DFT results

We ran DFT-r2SCAN on Mg incorporated on the Ti sublattice in TiTa2Sb (P42/mmc) (1 in 8) and found that its substitutional energy is 1.28 eV.
We ran DFT-r2SCAN on Li substituting for Zn (site 4 of 5) in Mg3Zn5S5Se3 (Pm) (1 in 10) and found that its substitutional energy is 0.52 eV.
When Te substituting for Se in Hf4AlC2Se (P-6m2) (1 in 4) is calculated with DFT-HSE06, the substitutional energy is 1.86 eV.
We ran DFT-r2SCAN on Ti incorporated on the Sc sublattice in ScGeTaO6 (P42nm) (1 in 4) and found that its substitutional energy is 1.53 eV.